Computed values

At the one-shot HSE06 on r2SCAN+rVV10 orbitals and geometries level, a free-standing (100)-cut membrane of rutile-structured TiO2 (P42/mnm) comprising 6 cationic layers (2×2 cell, with 3 H2O taken up on each face per 54 Å² cell) (remark: not checked against measurements; sensitive to the arrangement of H; one-shot gaps come out too wide in this compound; the k-mesh can miss a band edge) shows an electron affinity (from the bulk band edge, mean of both faces) of 3.38 eV.
According to one-shot HSE06 on r2SCAN+rVV10 orbitals and geometries, an unsupported 8-cation-layer ZrO2 (100) slab cleaved from the tetragonal P42/nmc phase (indexed on a 3.6 × 3.6 × 5.2 Å cell, 1×2 cell, bare) (remark: not checked against measurements; it may have no barrier to the lower form; only metastable; the k-mesh can miss a band edge) has an electron affinity (from the bulk band edge, face with the higher vacuum level) of 2.02 eV and an electron affinity (from the bulk band edge, face with the lower vacuum level) of 1.61 eV.
At the r2SCAN+rVV10 level, an unsupported 8-cation-layer (101) slab cleaved from ferroelectric o-Hf0.5Zr0.5O2 (Pca21) (polar axis c, Hf and Zr in alternate planes, with 3 H2O taken up on each face and 1 × (H⁺ taken off on the positive face and H⁺ added on the negative face) per 37 Å² cell) (remark: not checked against measurements; some molecules are loosely bound and turn easily; sensitive to the arrangement of H; the k-mesh can miss a band edge) shows an electron affinity (from the bulk band edge, polarization's positive face) of 1.02 eV and an electron affinity (from the bulk band edge, polarization's negative face) of 1.43 eV.
According to one-shot HSE06 on r2SCAN+rVV10 orbitals and geometries, an unsupported 4-cation-layer (100) slab cleaved from ferroelectric o-HfO2 (Pca21) (polar axis c, bare) (remark: not checked against measurements; the k-mesh can miss a band edge) has an electron affinity (from the bulk band edge, mean of both faces) of 2.46 eV.
According to r2SCAN+rVV10, a free-standing (11-20) film of 5 cation layers cut from α (corundum, R-3c) Ga2O3 (indexed on a 5.0 × 5.0 × 13.4 Å cell, bare) (remark: not checked against measurements; the k-mesh can miss a band edge) has an electron affinity (from the bulk band edge, mean of both faces) of 4.89 eV.
According to one-shot HSE06 on r2SCAN+rVV10 orbitals and geometries, c-CeO2(110) (fluorite, Fm-3m, free-standing slab, 8 cation layers) (with 2 HF taken up on each face per 42 Å² cell) (remark: not checked against measurements; sensitive to the arrangement of H; one-shot gaps come out too wide in this compound; the k-mesh can miss a band edge) has an electron affinity (from the bulk band edge, face with the higher vacuum level) of 4.79 eV and an electron affinity (from the bulk band edge, face with the lower vacuum level) of 2.89 eV.
According to one-shot HSE06 on r2SCAN+rVV10 orbitals and geometries, a free-standing (0001) film of 10 cation layers cut from wurtzite (P63mc) GaN (2×2 cell, with 3 × (OH⁻ added on the positive face and H⁺ added on the negative face) per 35 Å² cell) (remark: not checked against measurements; sensitive to the arrangement of H; the k-mesh can miss a band edge) has an electron affinity (from the bulk band edge, polarization's positive face) of 4.56 eV and an electron affinity (from the bulk band edge, polarization's negative face) of 1.48 eV.
At the HSE06 on r2SCAN+rVV10 geometries level, a free-standing (110) film of 7 cation layers cut from rock salt (Fm-3m) AlN (bare) (remark: not checked against measurements; the k-mesh can miss a band edge) shows an electron affinity (from the bulk band edge, mean of both faces) of -0.12 eV.
According to r2SCAN+rVV10, a wurtzite ZnO (11-20) slab model (space group P63mc, 10 cation layers, no substrate) (with 3 H2O taken up on each face per 29 Å² cell) (remark: not checked against measurements; some molecules are loosely bound and turn easily; sensitive to the arrangement of H; the k-mesh can miss a band edge) has an electron affinity (from the bulk band edge, mean of both faces) of 4.20 eV.
At the r2SCAN+rVV10 level, an unsupported (100) nanosheet of 10 cation layers taken from the Pbcn polymorph of SnO2 (isostructural with α-PbO2) (indexed on a 4.7 × 5.7 × 5.2 Å cell, bare) (remark: not checked against measurements; the k-mesh can miss a band edge) shows an electron affinity (from the bulk band edge, mean of both faces) of 6.79 eV.